Simulation summary

Crystal  Space group  Case  Method  Result
K2Se3  Cc  neutral Se vacancy (5-fold site), 30-atom cell, K-rich  MACE-MPA-0+D3(BJ) (machine-learned potential)  E_f -0.59 eV
TiFeCo2  Fm-3m  -  MACE-MPA-0 (machine-learned potential)  Hill-averaged shear modulus G_H 50.99 GPa; isotropic Young's modulus in the Voigt–Reuss–Hill (VRH) scheme 139.6 GPa; highest zone-center phonon frequency of the computed cell 249.2 cm-1; ν_H 0.369; longitudinal wave velocity of the polycrystalline aggregate 5.730 km/s; shear sound speed (polycrystalline) 2.609 km/s
Th2Al  I4/mcm  (101) surface, 11.2 Å film  MACE-MPA-0 (machine-learned potential)  surface energy σ 1.12 J/m²
HfTiCSi  Pmn2_1, no. 31  -  PBEsol  formation energy from the elements -0.56 eV/atom